DFT results

formula & symmetry & system & method & remark & result \\
\hline
bare ruthenium(0001) & - & reaction [C6H13S]* + Ru(tmm)(CO)3 → [C6H13S]Ru(tmm)(CO)2* + CO (Ru(tmm)(CO)3 = tricarbonyl(trimethylenemethane)ruthenium) at a full inhibitor layer of hexanethiol (bound by HexSH → C6H13S* + ½ H2; 5.7 per nm²), less one molecule per cell,, 1.57 nm² periodic slab model & optB88-vdW//r2SCAN+rVV10 & not checked against measurements; from a constrained structure, not a true saddle & transition-state energy (relative to the separated reactants) 2.07 eV; activation barrier (from the adsorbed state) 2.85 eV \\
bare NiAl(110) & - & intact adsorbed EtCOOH, coverage 1.08 per nm² & r2SCAN on r2SCAN+rVV10 geometries & - & work function with the adsorbate 3.60 eV \\
an isolated pair of neutral Rh and Ag atoms & - & lowest electronic state found, spin-unrestricted & scalar-relativistic r2SCAN & - & net number of unpaired spins (0.9 Å apart) 2; net number of unpaired spins (1 Å apart) 2; net number of unpaired spins (1.1 Å apart) 4; net number of unpaired spins (1.3 Å apart) 2; net number of unpaired spins (1.4 Å apart) 0.00; net number of unpaired spins (1.5 Å apart) 0.00 \\
the gas-phase dissociative electron attachment e⁻ + Hacnac → CH3C(O)CHC(CH3)NH + CH3⁻ & - & parent molecule: 4-methylamino-3-penten-2-one & ωB97M-V//ωB97X-D3(BJ) & not checked against measurements & thermochemical threshold energy at 0 K 3.32 eV \\
asymmetric 33.6° grain boundary (-2 -13 5)/(-3 -3 2) (Σ33) in fcc Cu & - & - & r2SCAN & - & radius of the largest interstitial hole, to the nearest nucleus 1.97 Å \\
MoO$_2$Br$_2$/MoSi$_2$(10$\bar{1}$1) (hexagonal phase, Si termination) & - & - & rev-vdW-DF2 & - & zero-point energy change on adsorption 0.02 eV; net Bader charge on the adsorbate -2.22 e; work function change on adsorption (one adsorbate per 1.07 nm²) -0.02 eV; highest harmonic wavenumber of the adsorbate 611 cm-1 \\
amorphous SiOₓ with x = 1.75 (modelled as Si40O70) & - & one H2 molecule, at one cell's bottleneck, in a ring of 10 Si and 9 O atoms, centred 2.15 Å from the nearest atom of the undisturbed glass, closest contact H to O 2.30 Å, at the transition state & r2SCAN+rVV10 & the glass is a bond-switching model & harmonic wavenumber of the guest with the glass held still (highest mode) 4450 cm-1; harmonic wavenumber of the guest with the glass held still (2nd highest mode) 740 cm-1; harmonic wavenumber of the guest with the glass held still (3rd highest mode) 460 cm-1; harmonic wavenumber of the guest with the glass held still (4th highest mode) 390 cm-1; harmonic wavenumber of the guest with the glass held still (5th highest mode) 280 cm-1 \\
α-quartz SiO$_2$(0001) with 9.7 nm⁻² geminal silanols, after Cl substitution of 9.7 nm⁻² OH & - & in-plane supercell area: 1.44 nm2 & r2SCAN+rVV10 & a rebuilt layer, which a real surface needn't reach & mean Bader charge (added Cl bonded to 1 Si) -0.77 e; mean Cl-Si bond length (added Cl bonded to 1 Si) 2.013 Å \\
indium gallium oxide (amorphous, 1 In per 1 Ga) & - & Ga atom (with a share of the trapped electrons; neighbours O at 1.84, 1.94 and 2.07 Å; nearest metal Ga at 2.45 Å; 1.44 Å from the defect) at an O vacancy (charge 0; the missing O was bonded to 1 In and 2 Ga; nearest metals Ga at 1.4 Å, Ga at 1.6 Å, In at 2.6 Å, In at 3.8 Å and In at 3.9 Å) & r2SCAN ΔSCF & not checked against measurements; a learned potential made the glass & core-level Ga 2p binding-energy shift (relative to its element's mean in the defect-free film) -0.13 eV \\
bare (110) face of RuAl & - & Cl atom (bonded to W) of intact adsorbed WOCl4, surface concentration Γ = 1.00 nm⁻² & PBEsol ΔSCF on r2SCAN+rVV10 geometries & not checked against measurements; at best metastable, as a reacted form is lower; a charge-transfer final state, so the main line may lie higher & core-level Cl 2p3/2 binding-energy shift (relative to Cl bonded to W in gaseous WOCl4, after adding the adsorbate-free surface's work function) -3.20 eV \\
hafnium lead carbide & #194 & r2SCAN lattice parameters and atomic positions & LAK + Boltzmann transport with a constant relaxation time & the same calculation in r2SCAN missed its lab check on Hall coefficients for a constant mean free path; so anisotropic that a polycrystal's value can lie far from the mean & ordinary weak-field Hall coefficient at 295 K (negative if electron-like) (field along a) -4.21 ×10⁻¹⁰ m³/C; ordinary weak-field Hall coefficient at 295 K (negative if electron-like) (field along c) -0.994 ×10⁻¹⁰ m³/C; ordinary weak-field Hall coefficient at 295 K (negative if electron-like) (averaged over directions) -3.14 ×10⁻¹⁰ m³/C \\
bare Pt(111) & - & reaction SiMe2(NMe2)2 → SiMe2(NMe2)* + NMe2* (SiMe2(NMe2)2 = bis(dimethylamino)dimethylsilane), 1.07 nm² cell, gas at 10 Pa & transition-state theory on r2SCAN+rVV10 & this method missed its lab check on sticking probabilities; its electronic state is in doubt; the product can fall back, so it assumes a further step that takes 1 s; with estimated vibrations & log10 of the net rate per site in s⁻¹, ignoring competing reactions (150 °C) 1.0; log10 of the net rate per site in s⁻¹, ignoring competing reactions (250 °C) 3.1; log10 of the net rate per site in s⁻¹, ignoring competing reactions (350 °C) 3.5; log10 of the net rate per site in s⁻¹, ignoring competing reactions (450 °C) 0.9 \\
one Si atom filling a monovacancy 2.2 Å beneath the W(110) surface & - & - & rev-vdW-DF2 & this method missed its lab check on pure metals & substitution energy (Si taken from solid Si, W returned to solid W) 0.63 eV; segregation energy (from the like site 4.4 Å deep, negative if this site is favored) 0.14 eV \\
elementary step CH$_3$C(CH$_3$)N* + O* → CH$_3$C(CH$_2$)N* + OH* on Co(0001) & - & - & harmonic transition-state theory on r2SCAN+rVV10//rev-vdW-DF2 & the same calculation in rev-vdW-DF2 missed its lab check on barriers & log10 of the forward rate constant in s⁻¹ (200 °C, per site at unit coverages) 4.2; log10 of the forward rate constant in s⁻¹ (300 °C, per site at unit coverages) 5.7; log10 of the forward rate constant in s⁻¹ (400 °C, per site at unit coverages) 6.7; log10 of the backward rate constant in s⁻¹ (300 °C, per site at unit coverages) 4.8 \\
AlH(CH$_3$)F* → Al(CH$_3$)F* + H* on Al/Ir-terminated IrAl(110) & - & - & rev-vdW-DF2 & this method missed its lab check; a bond is so stretched that an adsorbate may be little more than its pieces; no saddle was found on the path & energy of the proposed path's top above the adsorbed reactant 0.21 eV \\
gas-phase dissociative electron attachment e⁻ + GaCl(OMe) → GaCl⁻ + OCH3 & - & - & r2SCAN-D4//ωB97X-D3(BJ) & not checked against measurements & thermochemical threshold energy at 0 K 1.18 eV \\